r²SCAN+rVV10 run on non-crystalline (ZnO)0.644(Ga2O3)0.149(SnO2)0.207 (remark: a learned potential made the glass) finished: average Ga Born effective charge Z* = 2.93 e, average O Born effective charge Z* = -2.05 e, average Sn Born effective charge Z* = 3.96 e, average Zn Born effective charge Z* = 2.16 e
r²SCAN+rVV10 run on non-crystalline Al0.58Si0.42O0.684N0.684 (remark: a learned potential made the glass) finished: average Al Born effective charge Z* = 2.76 e, average N Born effective charge Z* = -2.31 e, average O Born effective charge Z* = -1.98 e, average Si Born effective charge Z* = 3.17 e
r²SCAN+rVV10 run on non-crystalline (HfO2)0.919(Al2O3)0.081 (remark: a learned potential made the glass) finished: average Al Born effective charge Z* = 3.02 e, average Hf Born effective charge Z* = 4.93 e, average O Born effective charge Z* = -2.40 e
r²SCAN+rVV10 run on amorphous Ta50Bi30Ti20 oxide (remark: a learned potential made the glass) finished: average Bi Born effective charge Z* = 4.45 e, average O Born effective charge Z* = -2.58 e, average Ta Born effective charge Z* = 6.16 e, average Ti Born effective charge Z* = 5.04 e
r²SCAN+rVV10 run on non-crystalline Si0.42Al0.23Ba0.23Sr0.12O0.705N0.554 (remark: a learned potential made the glass) finished: average Al Born effective charge Z* = 2.53 e, average Ba Born effective charge Z* = 2.66 e, average N Born effective charge Z* = -2.34 e, average O Born effective charge Z* = -2.04 e, average Si Born effective charge Z* = 2.94 e, average Sr Born effective charge Z* = 2.46 e
r²SCAN+rVV10 run on amorphous Si45As6Se49 (remark: a learned potential made the glass) finished: average As Born effective charge Z* = -0.53 e, average Se Born effective charge Z* = -1.30 e, average Si Born effective charge Z* = 1.48 e
r²SCAN+rVV10 run on non-crystalline (SiO2)0.788(Y2O3)0.164(Al2O3)0.048 (remark: a learned potential made the glass) finished: average Al Born effective charge Z* = 2.72 e, average O Born effective charge Z* = -1.79 e, average Si Born effective charge Z* = 3.22 e, average Y Born effective charge Z* = 3.60 e
r²SCAN+rVV10 run on non-crystalline (SiO2)0.684(Al2O3)0.23(B2O3)0.086 (remark: a learned potential made the glass) finished: average Al Born effective charge Z* = 2.68 e, average B Born effective charge Z* = 2.18 e, average O Born effective charge Z* = -1.63 e, average Si Born effective charge Z* = 3.18 e
r²SCAN+rVV10 run on non-crystalline (La2O3)0.342(ZrO2)0.564(GeO2)0.094 (remark: a learned potential made the glass) finished: average Ge Born effective charge Z* = 3.43 e, average La Born effective charge Z* = 4.16 e, average O Born effective charge Z* = -2.53 e, average Zr Born effective charge Z* = 4.86 e
r²SCAN+rVV10 run on non-crystalline As39Se55S6 (at.%) (remark: a learned potential made the glass) finished: average As Born effective charge Z* = 1.74 e, average S Born effective charge Z* = -1.57 e, average Se Born effective charge Z* = -1.07 e
r²SCAN+rVV10 run on non-crystalline (SnO2)0.726(In2O3)0.274 (remark: a learned potential made the glass) finished: average In Born effective charge Z* = 3.33 e, average O Born effective charge Z* = -2.10 e, average Sn Born effective charge Z* = 4.06 e
r²SCAN+rVV10 run on non-crystalline (ZnO)0.652(Ga2O3)0.124(WO3)0.225 (remark: a learned potential made the glass) finished: average Ga Born effective charge Z* = 2.94 e, average O Born effective charge Z* = -1.93 e, average W Born effective charge Z* = 4.96 e, average Zn Born effective charge Z* = 2.19 e
r²SCAN+rVV10 run on non-crystalline (La2O3)0.52(Nb2O5)0.48 (remark: a learned potential made the glass) finished: average La Born effective charge Z* = 4.35 e, average Nb Born effective charge Z* = 5.49 e, average O Born effective charge Z* = -2.47 e
r²SCAN+rVV10 run on glassy SiSrLaOxNy (Si:Sr:La = 71:19:10, O:N = 37:63) (remark: a learned potential made the glass) finished: average La Born effective charge Z* = 3.91 e, average N Born effective charge Z* = -2.43 e, average O Born effective charge Z* = -2.10 e, average Si Born effective charge Z* = 3.11 e, average Sr Born effective charge Z* = 2.51 e
r²SCAN+rVV10 run on non-crystalline (ZnO)0.684(GeO2)0.263(Ga2O3)0.053 (remark: a learned potential made the glass) finished: average Ga Born effective charge Z* = 2.90 e, average Ge Born effective charge Z* = 3.33 e, average O Born effective charge Z* = -1.92 e, average Zn Born effective charge Z* = 2.13 e
r²SCAN+rVV10 run on non-crystalline Al0.69Hf0.31O1.204N0.301 (remark: a learned potential made the glass) finished: average Al Born effective charge Z* = 2.83 e, average Hf Born effective charge Z* = 4.52 e, average N Born effective charge Z* = -2.53 e, average O Born effective charge Z* = -2.15 e